Simulation summary

When the fragmentation of adsorbed Nb(CH3O)3 into Nb(CH3O)2 and CH3O adspecies on Si-terminated NbSi2(10-12) is calculated with rev-vdW-DF2 (remark: this method missed its lab check; the surface itself rearranges), the activation energy from the adsorbed reactant is 0.28 eV. When a substitutional osmium impurity at the aluminum site (OsAl) in wurtzite aluminum nitride (lowest formation energy configuration for each q) is calculated with r2SCAN meta-GGA (remark: not checked against measurements), the ΔV_rel (q = +1, EF = EV) is 4.0 Å^3, the relaxation volume for q = +1, EF at the CBM is 10.8 Å^3, the dE_f/dε_∥ ((001) biaxial strain, tension positive, charge state +1, EF = E_VBM) is -51 meV/% and the strain derivative of the defect formation energy under uniaxial tension along [100], charge state +1, Fermi level at the VBM is -18 meV/%. We ran HSE06 (partly with r²SCAN force constants) + T-matrix and Boltzmann transport on C on Sn's site in rutile SnO2 (space group P42/mnm) (neutral, C relaxed off the site, like an interstitial beside a vacancy, 1e20 defects/cm³) (remark: the same calculation in r2SCAN missed its lab check) and found that its in-plane (⊥ c) lattice thermal conductivity at room temperature is 21.1 W/(m·K) and its lattice contribution to the thermal conductivity in the c direction at room temperature is 29.0 W/(m·K). When the second transition state in the aqueous cleavage of the Si-Si bond of Si(BH3⁻)(SiH3)(OH)-SiH3 (a cluster model of silicon with boron) by OH⁻ (3 further explicit waters, etchant at 1 mol/L, associative path; at this point: Si-Si breaks) is calculated with ωB97M-V/SMD//B3LYP-D4 (remark: continuum solvation is poor at so high a charge), the bond order (Wiberg) of the Si–Si linkage to the departing fragment is 0.28, the IAO charge on the central Si atom is 1.07 e and the net atomic charge of the leaving Si from IAO population analysis is -0.16 e.